Computed values

With r²SCAN, we obtain for Al₈CdNi₆Tb₂Si [Cmmm] an atomic volume of 15.1 Å³ per atom. With r²SCAN, we obtain for GaLaN₂ [P2₁2₁2₁] an atomic volume of 14.4 Å³ per atom. Calculations on Mn₂NiCuO₆ [P1] with r²SCAN+U yield an atomic volume of 9.5 Å³ per atom. Calculations on Sb2Te [P-3m1] with r²SCAN+rVV10 yield an atomic volume of 30.1 Å³ per atom.